Computed values

Compound, System, Functional, Remark, Molecular adsorption energy (negative if bound) [eV]
clean Ru(0001), "isopropoxodimethylaluminium adsorbed, 1.01 nm² cell", r²SCAN+rVV10, -, -2.57
bare C54 TiSi2(001) surface, "tricarbonyl(1,3-cyclohexadiene)ruthenium adsorbed, 1.57 nm² cell", r²SCAN+rVV10, not checked against measurements; includes a rearrangement of the surface; the adsorbed molecule has a nearly broken bond; the slab has a lower form, -3.22